| Formula | Space group | System | Theory | Result |
|---|---|---|---|---|
| In4Se3S | - | sheet, +2% biaxial strain in its plane | GGA-PBE | mean nearest-neighbour (NN) spacing 2.654 Å; thickness excluding van der Waals radii 5.342 Å; minimum first-shell distance around Se 2.690 Å; longest center-to-vertex distance in the Se coordination polyhedron 2.710 Å |
| PtSSe | P-1, No. 2 | P-1 ordered phase, 62% dissimilar pairs | PBE+D3(BJ) | density of states within about 0.4 eV of the Fermi energy 0.189 states/eV per atom; ΔE vs. C2/m order -3.719 meV per atom |
| half-Heusler ScPtSb | F-43m | - | r²SCAN | volume per atom 21 Å³/atom |
| GePb3C3Sn | Pm, No. 6 | -2% isotropic strain within the (100) plane | GGA-PBEsol | unit-cell parameter a 6.869 Å; b-axis length 3.693 Å; c-axis length 6.707 Å; density 8.738 g/cm3; mean nearest-neighbour (NN) spacing 2.288 Å; minimum first-shell distance around Pb 2.252 Å |